Simulation summary

rev-vdW-DF2 gives the sublimation Ga2(C7H10F6NO2)2(Me)4(s) → Ga2(C7H10F6NO2)2(Me)4(g) (C7H10F6NO2 has SMILES COCCNCC([O-])(C(F)(F)F)C(F)(F)F) (molecular solid, P21/c, 2 f.u. per primitive cell, assumed isostructural with the indium analogue) (remark: this method missed its lab check on differences between like compounds; the molecule's bonds changed as the crystal relaxed, so its structure may be wrong) a change in zero-point vibrational energy (ZPVE) upon sublimation of -4.5 kJ mol⁻¹.
rev-vdW-DF2 gives solid FePb2(hfac)6 (molecular crystal, sp. gr. P-1, primitive cell with 1 formula unit, fully ordered model (real crystal disordered)) (remark: this method missed its lab check on differences between like compounds) a change in zero-point vibrational energy (ZPVE) upon sublimation of -3.2 kJ mol⁻¹.
rev-vdW-DF2 gives the sublimation 2 CdBr2(s) → Cd2Br4(g) (layered structure, space group P63mc, 2 formula units per primitive cell) (remark: this method missed its lab check on differences between like compounds) a change in zero-point vibrational energy (ZPVE) upon sublimation of -2.1 kJ mol⁻¹.